porous OSG low-k dielectric (SiCOH) with Si:CH3 = 3:2 (represented by Si$_{27}$C$_{18}$O$_{45}$H$_{54}$), one Ar atom, at one cell's bottleneck, centred 3.16 Å from the nearest atom of the undisturbed glass, closest contact Ar to H 3.19 Å
functional: r2SCAN+rVV10
remark: not checked against measurements; the glass is a bond-switching model; the top is approximate, as no saddle converged
barrier to permeation (highest point of the easiest path through the glass, relative to the free gas): -0.10 eV
barrier to diffusion (highest point of the easiest path through the glass, relative to the lowest site): 0.08 eV
zero-point correction to the barrier to permeation: 0.00 eV

densified a-SiO$_{2}$, one HCl molecule
functional: r2SCAN+rVV10
remark: not checked against measurements; the glass is a bond-switching model; for the intact gas, which may also react with the glass; in some cells the top is approximate, as no saddle converged
barrier to permeation (highest point of the easiest path through the glass, relative to the free gas, median over 5 cells): 2.24 eV
barrier to permeation with zero-point energy (highest point of the easiest path through the glass, relative to the free gas, median over 5 cells): 2.32 eV
barrier to diffusion (highest point of the easiest path through the glass, relative to the lowest site, median over 5 cells): 2.25 eV
barrier to diffusion with zero-point energy (highest point of the easiest path through the glass, relative to the lowest site, median over 5 cells): 2.28 eV

OSG (SiCOH) with one methyl group per three Si atoms (modeled as Si$_{30}$C$_{10}$O$_{55}$H$_{30}$), one NH3 molecule, at one cell's bottleneck, in a ring of 10 Si and 10 O atoms, centred 0.9 Å from the nearest atom of the undisturbed glass, closest contact H to O 2.10 Å
functional: r2SCAN+rVV10
remark: not checked against measurements; the glass is a bond-switching model; a lower path may be missing
barrier to permeation (highest point of the easiest path through the glass, relative to the free gas): 0.29 eV
barrier to diffusion (highest point of the easiest path through the glass, relative to the lowest site): 0.74 eV
zero-point correction to the barrier to permeation: 0.10 eV

amorphous SiBCN with 8 at.% H (Si$_{28}$B$_{24}$N$_{54}$C$_{8}$H$_{10}$ model), one triplet O2 molecule, at one cell's bottleneck, in a ring of 2 Si, 5 B, 2 C and 5 N atoms, centred 1.31 Å from the nearest atom of the undisturbed glass, closest contact O to H 1.96 Å
functional: rev-vdW-DF2 on r2SCAN+rVV10 geometries
remark: not checked against measurements; the glass is a bond-switching model; the search can miss sites where the gas takes an electron or reacts; for the intact gas, which may also react with the glass
barrier to permeation (highest point of the easiest path through the glass, relative to the free gas): 1.44 eV
barrier to diffusion (highest point of the easiest path through the glass, relative to the lowest site): 1.78 eV

glassy Si$_{4}$O$_{5}$N$_{2}$, one Ne atom, at one cell's bottleneck, in a ring of 7 Si, 3 N and 4 O atoms, centred 2.17 Å from the nearest atom of the undisturbed glass, closest contact Ne to O 2.34 Å
functional: rev-vdW-DF2 on r2SCAN+rVV10 geometries
remark: not checked against measurements; a learned potential made the glass; the top is approximate, as no saddle converged
barrier to permeation (highest point of the easiest path through the glass, relative to the free gas): 0.90 eV
barrier to diffusion (highest point of the easiest path through the glass, relative to the lowest site): 0.96 eV

glassy HfSiO$_{4}$, one N2 molecule, at one cell's bottleneck, in a ring of 4 Hf, 2 Si and 6 O atoms, centred 1.96 Å from the nearest atom of the undisturbed glass, closest contact N to O 2.51 Å
functional: r2SCAN on r2SCAN+rVV10 geometries
remark: not checked against measurements; a learned potential made the glass
barrier to permeation (highest point of the easiest path through the glass, relative to the free gas): 1.55 eV
barrier to diffusion (highest point of the easiest path through the glass, relative to the lowest site): 1.75 eV

amorphous Si$_{42}$C$_{10}$O$_{64}$ cell representing H-free SiOC with 9 at.% C, one He atom, at one cell's bottleneck, in a ring of 9 Si and 9 O atoms, centred 2.43 Å from the nearest atom of the undisturbed glass, closest contact He to O 2.46 Å
functional: r2SCAN+rVV10
remark: not checked against measurements; the glass is a bond-switching model
barrier to permeation (highest point of the easiest path through the glass, relative to the free gas): 0.06 eV
barrier to diffusion (highest point of the easiest path through the glass, relative to the lowest site): 0.11 eV
zero-point correction to the barrier to permeation: 0.03 eV

amorphous Ta2O5, one H2 molecule
functional: rev-vdW-DF2 on r2SCAN+rVV10 geometries
remark: not checked against measurements; a learned potential made the glass; in some cells a lower path may be missing, or the top is approximate, as no saddle converged
barrier to permeation (highest point of the easiest path through the glass, relative to the free gas, median over 5 cells): 1.22 eV
barrier to diffusion (highest point of the easiest path through the glass, relative to the lowest site, median over 5 cells): 1.28 eV

BPSG (Si$_{28}$B$_{6}$P$_{4}$O$_{75}$ model, Si:B:P = 14:3:2), one NH3 molecule
functional: r2SCAN+rVV10
remark: not checked against measurements; the glass is a bond-switching model; in some cells a lower path may be missing, or the barrier is only a lower bound for its path
barrier to permeation (highest point of the easiest path through the glass, relative to the free gas, median over 5 cells): 0.36 eV
barrier to permeation with zero-point energy (highest point of the easiest path through the glass, relative to the free gas, median over 5 cells): 0.47 eV

C$_{96}$H$_{54}$ model of a-C:H at 36 at% H, one Xe atom, at one cell's bottleneck, in a ring of 17 C atoms, centred 1.47 Å from the nearest atom of the undisturbed glass, closest contact Xe to H 2.27 Å
functional: rev-vdW-DF2 on r2SCAN+rVV10 geometries
remark: not checked against measurements; the glass is a bond-switching model
barrier to permeation (highest point of the easiest path through the glass, relative to the free gas): 4.41 eV
barrier to diffusion (highest point of the easiest path through the glass, relative to the lowest site): 3.81 eV

glassy ZrO$_{2}$, one Ne atom, at one cell's bottleneck, in a ring of 4 Zr and 4 O atoms, centred 1.56 Å from the nearest atom of the undisturbed glass, closest contact Ne to O 2.07 Å
functional: rev-vdW-DF2 on r2SCAN+rVV10 geometries
remark: not checked against measurements; a learned potential made the glass
barrier to permeation (highest point of the easiest path through the glass, relative to the free gas): 2.75 eV
barrier to diffusion (highest point of the easiest path through the glass, relative to the lowest site): 2.33 eV

phosphosilicate glass with one P to eight Si (modelled as Si32P4O74), one triplet O2 molecule
functional: PBE0-D3(BJ) on r2SCAN+rVV10 geometries
remark: not checked against measurements; the glass is a bond-switching model; the search can miss sites where the gas takes an electron or reacts
barrier to permeation (highest point of the easiest path through the glass, relative to the free gas, median over 5 cells): 0.77 eV
barrier to diffusion (highest point of the easiest path through the glass, relative to the lowest site, median over 5 cells): 0.95 eV

SiOₓ (amorphous, x = 1.75, cell formula Si$_{40}$O$_{70}$), one Ar atom, at one cell's bottleneck, in a ring of 7 Si and 7 O atoms, centred 1.89 Å from the nearest atom of the undisturbed glass, closest contact Ar to O 2.57 Å
functional: PBE0-D3(BJ) on r2SCAN+rVV10 geometries
remark: not checked against measurements; the glass is a bond-switching model
barrier to permeation (highest point of the easiest path through the glass, relative to the free gas): 1.64 eV
barrier to diffusion (highest point of the easiest path through the glass, relative to the lowest site): 1.87 eV

hydrogenated amorphous silicon carbide (SiC:H) with 42% H (modelled as Si40C44H60), one Xe atom, at one cell's bottleneck, in a ring of 10 Si and 10 C atoms, centred 1.31 Å from the nearest atom of the undisturbed glass, closest contact Xe to H 2.27 Å
functional: r2SCAN on r2SCAN+rVV10 geometries
remark: not checked against measurements; the glass is a bond-switching model
barrier to permeation (highest point of the easiest path through the glass, relative to the free gas): 4.07 eV
barrier to diffusion (highest point of the easiest path through the glass, relative to the lowest site): 4.07 eV

Si$_{44}$N$_{62}$H$_{26}$ model of a-SiN:H with 20% hydrogen content, one H2 molecule, at one cell's bottleneck, in a ring of 10 Si and 10 N atoms, centred 1.68 Å from the nearest atom of the undisturbed glass, closest contact H to H 1.94 Å
functional: r2SCAN on r2SCAN+rVV10 geometries
remark: not checked against measurements; the glass is a bond-switching model
barrier to permeation (highest point of the easiest path through the glass, relative to the free gas): 0.54 eV
barrier to diffusion (highest point of the easiest path through the glass, relative to the lowest site): 0.60 eV

a-Si:H with C_H = 10 at.% (simulation cell: H$_{12}$Si$_{108}$), one NO molecule
functional: r2SCAN+rVV10
remark: not checked against measurements; a learned potential made the glass; the search can miss sites where the gas takes an electron or reacts; for the intact gas, which may also react with the glass; may be too low, as a cell with no path isn't counted; in some cells the gas reacts beyond the saddle
barrier to permeation (highest point of the easiest path through the glass, relative to the free gas, median from one cell): 1.20 eV
barrier to permeation with zero-point energy (highest point of the easiest path through the glass, relative to the free gas, median from one cell): 1.24 eV
barrier to diffusion (highest point of the easiest path through the glass, relative to the lowest site, median from one cell): 1.33 eV
barrier to diffusion with zero-point energy (highest point of the easiest path through the glass, relative to the lowest site, median from one cell): 1.33 eV